Formula; Space group; Case; Functional; Result
cubic Ag7Li; Fm-3m, No. 225; on the lattice of LiPd7; RPBE; N(E) within ~0.2 eV of EF 0.287 states/eV per atom
Hf3Zr2N5; R-3m; -1.5% biaxial strain in the (0001) plane; DFT-PBE; "N(E) within ~0.2 eV of EF 0.330 states/eV per atom; E_strain 7.880 meV atom⁻¹; avg. in-plane stress (+ = tension) -7.070 GPa"